The (210) face of CoSi2 [Fm-3m, No. 225] (fluorite-type structure, 15.4 Å slab, relaxed in the 1×1 cell, cut between atomic planes 0.59 Å apart, with Co outermost on one side and Si on the other, on the side cut with Co outermost, for the Co atom 1.89 Å below the outermost atom) was studied in r2SCAN (remark: r2SCAN probably overstates the clean faces' magnetism), where its outward displacement from the ideal bulk position equals 0.00 Å, its in-plane shift Δr∥ from the bulk lattice site equals 0.05 Å, its Bader charge equals -1.00 e and its minimum Co-Si distance equals 2.299 Å.

The (100) face of CaF2 [Fm-3m, No. 225] (fluorite-type structure, 16.3 Å slab, relaxed in the 1×1 cell, a cut that shares one atomic plane's atoms between the two sides, with F outermost on both sides, for the outermost F atom) was studied in r2SCAN (remark: may depend on the slab's thickness), where its outward displacement from the ideal bulk position equals -0.25 Å, its in-plane shift Δr∥ from the bulk lattice site equals 0.00 Å, its Bader charge equals -0.84 e and its minimum F-Ca distance equals 2.2 Å.

The step along [010] on the (100) surface of Pt [Fm-3m] (unreconstructed, one layer high, from the vicinal (301) surface with terraces 5.9 Å wide, for the Pt atom with 8 neighbours within 3.32 Å) was studied in PBEsol, where its atomic shift from the bulk-truncated position perpendicular to the vicinal plane (positive toward the vacuum) equals -0.11 Å, its average change from bulk in the lengths of bonds to neighboring atoms equals -1.8 % and its centroid of the occupied d-projected DOS with respect to EF equals -2.75 eV.

A kink in the close-packed type-B ledge, whose riser is a triangular microfacet, on the (111) surface of Ni [Fm-3m, No. 225] (unreconstructed, from the vicinal (9 11 5) surface with kinks 6.1 Å apart and terraces 7.1 Å wide, mean over the Ni atoms with 11 neighbours within 2.94 Å) was studied in PBEsol, where its atomic shift from the bulk-truncated position perpendicular to the vicinal plane (positive toward the vacuum) equals 0.04 Å, its average change from bulk in the lengths of bonds to neighboring atoms equals -0.2 %, its centroid of the occupied d-projected DOS with respect to EF equals -2.03 eV and its magnetic moment on the atom equals 0.64 μ_B.

The (01-11) face of Al2O3 [R-3c, No. 167] (corundum-type structure, 11.8 Å slab, relaxed in the 1×1 cell, a corrugated cut whose sides interlock by 0.44 Å, with O outermost on both sides, for the outermost O atom) was studied in r2SCAN (remark: may depend on the slab's thickness), where its outward displacement from the ideal bulk position equals -0.04 Å, its in-plane shift Δr∥ from the bulk lattice site equals 0.06 Å, its Bader charge equals -1.64 e and its minimum O-Al distance equals 1.724 Å.

The (101) face of BaTiO3 [P4mm, No. 99] (tetragonal perovskite structure, 17.2 Å slab, relaxed in the 1×1 cell, cut between atomic planes 0.05 Å apart, with O outermost on both sides, on one of the slab's two faces, for the outermost O atom) was studied in r2SCAN (remark: in r2SCAN the structure is unstable, or nearly so, even before it's strained; may depend on the slab's thickness), where its outward relaxation from the bulk position (lower of 2 distinct values) equals -0.35 Å, its displacement along the surface normal from the bulk site, outward positive, maximum of 2 distinct values equals -0.18 Å, its in-plane displacement from the bulk position, smallest of 2 distinct values equals 0.11 Å, its in-plane displacement from the bulk position, larger of its 2 distinct values equals 0.30 Å, its Bader charge equals -1.15 e and its d_min(O–Ti), lower of 2 distinct values equals 1.732 Å.

Within r2SCAN, the (111) surface of RuTi [Pm-3m] (15.9 Å slab, relaxed in the 1×1 cell, cut between atomic planes 0.89 Å apart, with Ti outermost on one side and Ru on the other, on the side cut with Ti outermost, for the Ti atom 1.56 Å below the outermost atom) (remark: r2SCAN probably overstates the clean faces' magnetism) is found to have an outward displacement from the ideal bulk position of 0.07 Å, an in-plane shift Δr∥ from the bulk lattice site of 0.00 Å, a Bader charge of 1.31 e, a minimum Ti-Ru distance of 2.605 Å and a magnetic moment on the atom of 0.00 μ_B.

Within r2SCAN, the (311) surface of RuAl [Pm-3m] (16.2 Å slab, relaxed in the 1×1 cell, cut between atomic planes 0.45 Å apart, with Ru outermost on one side and Al on the other, on the side cut with Ru outermost, for the Al atom 1.12 Å below the outermost atom) (remark: r2SCAN probably overstates the clean faces' magnetism) is found to have an outward displacement from the ideal bulk position of -0.03 Å, an in-plane shift Δr∥ from the bulk lattice site of 0.18 Å, a Bader charge of 1.84 e, a minimum Al-Ru distance of 2.503 Å and a magnetic moment on the atom of 0.00 μ_B.

Within r2SCAN, the (110) surface of BaZrO3 [Pm-3m] (cubic perovskite structure, 17.8 Å slab, relaxed in the 1×1 cell, a cut that shares one atomic plane's atoms between the two sides, with O outermost on both sides, for the Ba atom 0.94 Å below the outermost atom) is found to have an outward displacement from the ideal bulk position of 0.09 Å, an in-plane shift Δr∥ from the bulk lattice site of 0.03 Å, a Bader charge of 1.58 e and a minimum Ba-O distance of 2.611 Å.

The (100) face of AlSb [F-43m, No. 216] (18.5 Å slab, relaxed in the 1×1 cell, cut between atomic planes 1.54 Å apart, with Al outermost on one side and Sb on the other, on the side cut with Al outermost, for the outermost Sb atom) was studied in r2SCAN (remark: the clean faces are a reconstruction, which may need heat to form; may depend on the slab's thickness), where its outward displacement from the ideal bulk position equals 0.23 Å, its in-plane shift Δr∥ from the bulk lattice site equals 0.04 Å, its Bader charge equals -1.25 e and its minimum Sb-Al distance equals 2.74 Å.

Within PBEsol, a step kink (step edge ∥ [1-11]) on the (110) surface of W [Im-3m, No. 229] (unreconstructed, from the vicinal (15 10 -3) surface with kinks 10.0 Å apart and terraces 8.8 Å wide, for the W atom with 7 neighbours within 3.28 Å) is found to have an atomic shift from the bulk-truncated position perpendicular to the vicinal plane (positive toward the vacuum) of -0.22 Å, an average change from bulk in the lengths of bonds to neighboring atoms of -3.7 % and a centroid of the occupied d-projected DOS with respect to EF of -2.19 eV.

The step along [0001] on the (10-10) surface of Co [P63/mmc] (unreconstructed, terrace ending in a close pair of planes, one layer high, from the vicinal (4-1-30) surface with terraces 8.6 Å wide, lowest-energy edge termination in PBEsol, whose least coordinated atom is Co with 7 neighbours, mean over the Co atoms with 11 neighbours within 2.92 Å) was studied in PBEsol, where its atomic shift from the bulk-truncated position perpendicular to the vicinal plane (positive toward the vacuum) equals 0.04 Å, its average change from bulk in the lengths of bonds to neighboring atoms equals -0.3 %, its centroid of the occupied d-projected DOS with respect to EF equals -2.20 eV and its magnetic moment on the atom equals 1.59 μ_B.